Computed values

DFT-r2SCAN gives La6OsO12 [R-3] a spin splitting between the valence band edges of 1.16 eV and an opposite-spin CBM relative to the overall CBM of 0.59 eV.
r2SCAN+U predicts that CoCm2(SO4)2(TeO3)2 [P-1] has a spin splitting between the valence band edges of 0.09 eV and an opposite-spin CBM relative to the overall CBM of 0.40 eV.
r2SCAN+U gives FeTi3Sn2(PO4)6 [P1] a spin splitting between the valence band edges of 1.53 eV and an opposite-spin CBM relative to the overall CBM of 0.02 eV.
r2SCAN+U predicts that LiPuF₆ [No. 148] has a spin splitting between the valence band edges of 0.85 eV and an opposite-spin CBM relative to the overall CBM of 0.35 eV.